First-principles data

oxygen vacancy (V_O) in amorphous gallium zinc oxide with Ga:Zn = 1:5, simulation cell of 150 atoms, sample ID 6, Fermi level at the conduction band bottom, energies vs. ½O₂
functional: HSE06
remark: a learned potential made the glass; not checked against measurements
defect formation energy at the lowest-energy site, q = +2: 2.26 eV

amorphous indium silicon zinc oxide (In:Si:Zn = 3:1:2 in atomic ratio) with interstitial hydrogen, simulation cell of 145 atoms, sample ID 2, Fermi level at the conduction band bottom, energies vs. ½H₂
functional: DD-PBE0
remark: a learned potential made the glass; not checked against measurements; includes a lasting rearrangement of the glass
energy of formation at the most favourable site as a hydroxyl group with two neighbouring trapped electrons (charge -1): -0.38 eV

hydrogen interstitial defect in a-Sn-Zn-O, Sn/Zn = 1/1, simulation cell of 155 atoms, sample ID 3, Fermi level at the conduction band bottom, energies vs. ½H₂
functional: HISS
remark: a learned potential made the glass; not checked against measurements
defect formation energy at the lowest-energy site, q = +1: -0.84 eV
minimum E_form over sites (q = -1, non-hydride structures omitted at q = -1): 0.75 eV